[r2SCAN] CuAl2 (space group I4/mcm), Cl-O pair (Cl off-centre on a vacant Al site and interstitial O), θ phase structure, 96-site supercell, 2.80 Å apart, sharing 1 host neighbour, Cl beside 3 Al, O beside 3 Al: closest O-Al contact = 1.79 angstrom